Simulation summary

fourth intermediate in the aqueous cleavage of the Si-N bond of Si(OSiH3)2(NH2)-NHSiH3 (a cluster model of silicon oxynitride) by F⁻ with NH4⁺, 3 further explicit waters, etchant at 1 mol/L, its parts already together, associative path; at this point: adduct
functional: B3LYP-D4/C-PCM
Si-N distance (bond to the leaving group): 1.836 Å
Si-F distance (new bond): 1.731 Å
angle between the new bond and the bond to the leaving group: 89 degrees

second intermediate species formed when an aqueous OH⁻ ion breaks the silicon–nitrogen bond of the SiCN model compound SiF₃-N(CH₃)₂, 3 further explicit waters, etchant at 1 mol/L, associative path; at this point: adduct
functional: B3LYP-D4/C-PCM
Si-N distance (bond to the leaving group): 1.997 Å
Si-O distance (new bond): 1.614 Å
angle between the new bond and the bond to the leaving group: 94 degrees